Computed values

[binary-encounter-Bethe (BEB) theory on Hartree-Fock orbitals with an ωB97M-V threshold] gaseous TaClBr4, name: tetrabromochlorotantalum (remark: not checked against measurements; Hartree-Fock's electronic state may differ from DFT's): total electron impact ionisation cross-section at 100 eV = 20.6 Å², total electron impact ionisation cross-section at 200 eV = 15.6 Å², total electron impact ionisation cross-section at 500 eV = 8.88 Å², total electron impact ionisation cross-section at 1000 eV = 5.31 Å²
[harmonic transition-state theory on optB88-vdW//rev-vdW-DF2] surface step MoF* + H* → Mo* + HF* over Si-terminated MoSi2(112) (tetragonal phase) (remark: the same calculation in rev-vdW-DF2 missed its lab check on barriers; the saddle is only one stage's, and another may be higher; DFT didn't follow the whole path): base-10 logarithm of the per-site forward rate constant in s⁻¹ at 200 °C and unit coverages = -9.5, base-10 logarithm of the per-site forward rate constant in s⁻¹ at 300 °C and unit coverages = -5.5, base-10 logarithm of the per-site forward rate constant in s⁻¹ at 400 °C and unit coverages = -2.7, log10 of the backward rate constant in site⁻¹ s⁻¹ at 300 °C and unit coverages = 12.4
[CCSD(T)//PBE0-D3(BJ)] gas-phase reaction Al(iBu)3 → AlH(iBu)2 + Me2C=CH2 (remark: not checked against measurements): enthalpy of reaction at 298 K = 103.5 kJ/mol
[RPBE] (112) symmetric tilt grain boundary about the [1-10] axis in θ-CuAl2, with Si replacing Al, GB solute coverage = 1.21 atoms nm⁻² (remark: not checked against measurements; may include another fault beside the boundary; a lower structure may exist): energy of segregation from the same kind of site in bulk CuAl2 to the most stable site (negative if bound) = -0.03 eV
[DFT-PBEsol] Y/F co-substituted rutile TiO2 (1 Ti-site Y and 1 O-site F per 8 f.u.), Cm symmetry, lowest in energy of the configurations tested, zero-stress cell, axes as in ideal rutile (a ≤ b), single domain at constant strain and 0 K (remark: the same calculation in r2SCAN+rVV10 missed its lab check; undoped rutile TiO2 comes out much too soft): isotropic average of the static dielectric tensor = 61.1, a-axis static dielectric constant = 61.0, static permittivity ε_b = 61.0, ε_c(0) = 61.2
[a collision-limit estimate on r2SCAN-D4//PBE0-D3(BJ)] gas-phase reaction PEtCl2 → PCl2 + Et (remark: not checked against measurements): upper-limit estimate of log10(k_∞ / s⁻¹) at T = 200 °C = -8.3, upper-limit estimate of log10(k_∞ / s⁻¹) at T = 300 °C = -3.4, upper-limit estimate of log10(k_∞ / s⁻¹) at T = 400 °C = 0.0
[harmonic transition-state theory on r2SCAN+rVV10//rev-vdW-DF2] BH* → B* + H* on F-precovered Rh(111) (13.9 F/nm²), A = 1.01 nm² (remark: the same calculation in rev-vdW-DF2 missed its lab check on clean surfaces' barriers; an adsorbed state may be short-lived; only an estimate, as no saddle converged; the slab's lower magnetic state isn't used): log10 of the forward rate constant in s⁻¹ at 200 °C = -6.7, log10 of the forward rate constant in s⁻¹ at 300 °C = -3.3, log10 of the forward rate constant in s⁻¹ at 400 °C = -0.8
[ωB97M-V//ωB97X-D3(BJ)] gas-phase dissociation RhCp(chd)⁻ (rearranged) → Rh(chd)⁻ + Cp, chd: 1,3-cyclohexadiene (remark: not checked against measurements; the ion is at best metastable): dissociation energy D_0 = 3.88 eV